Cr2V3W6 (#12)
functional: GGA-PBEsol
E_f: 0.0 eV/atom

GaPd2RhSc4 (#166)
functional: r²SCAN
E_f: -0.9 eV/atom

B8C4S3Se (#5)
functional: RPA@r2SCAN
E_f: -0.2 eV/atom

Se2Ta (#64)
functional: PET-OMat-S (machine-learned potential)
remark: doubtful: it includes the strain energy of another functional's geometry
E_f: -0.8 eV/atom

CoRuTaZn (#216)
functional: HSE
remark: doubtful: it includes the strain energy of another functional's geometry
E_f: -0.3 eV/atom

MoCu2Ru2Ni3 (Pmm2)
functional: HSE
E_f: 0.3 eV/atom

SrBi2HfO6 (R3)
functional: SCAN
remark: doubtful: it includes the strain energy of another functional's geometry
E_f: -2.4 eV/atom

CoRuTa (#194)
functional: BEEF-vdW
remark: doubtful: it includes the strain energy of another functional's geometry
E_f: -0.3 eV/atom

Hf5N5Ti (#12)
functional: optB88-vdW
remark: doubtful: it includes the strain energy of another functional's geometry
E_f: -1.9 eV/atom

Mg5TaZr3 (#44)
functional: GGA-PBEsol
E_f: 0.1 eV/atom

HfNb2S8Ta (#12), 2D slab, 1 layer
functional: r2SCAN+D3(BJ)
E_f: -1.3 eV/atom

AlAuScZn (#216)
functional: r²SCAN
E_f: -0.6 eV/atom

Cr2S6Ti (#12)
functional: PET-OMat-S (machine-learned potential)
remark: doubtful: it includes the strain energy of another functional's geometry
E_f: -0.8 eV/atom

AuBi2In6 (#10)
functional: MS1
remark: doubtful: it includes the strain energy of another functional's geometry
E_f: -0.1 eV/atom

Ga5N2Sb3 (Cm)
functional: GGA-PBEsol
E_f: 0.0 eV/atom

As2Ca2PSr (#38)
functional: MACE-MPA-0 (machine-learned potential)
E_f: -1.1 eV/atom

Co2GeNi2Pd2Si2 (#6)
functional: SevenNet-0 (machine-learned potential)
E_f: -0.5 eV/atom

AgGdGe (#189)
functional: HSE
remark: doubtful: it includes the strain energy of another functional's geometry
E_f: -0.7 eV/atom

BaCu2O3Sr (#2)
functional: optB88-vdW
remark: doubtful: it includes the strain energy of another functional's geometry
E_f: -1.9 eV/atom

Ge6Ir7Y4 (#229)
functional: r²SCAN
E_f: -0.9 eV/atom

TiV4Pt5 (P4/mmm)
functional: r2SCAN+D3(BJ)
remark: doubtful: it includes the strain energy of another functional's geometry
E_f: -0.7 eV/atom

Ag2HgS2Se2Sn (#1)
functional: LDA
remark: doubtful: it includes the strain energy of another functional's geometry
E_f: -0.2 eV/atom

Y2SSe2 (Immm)
functional: WC
remark: doubtful: it includes the strain energy of another functional's geometry
E_f: -2.0 eV/atom

Cd4NaP3 (#166)
functional: TM
remark: doubtful: it includes the strain energy of another functional's geometry
E_f: -0.1 eV/atom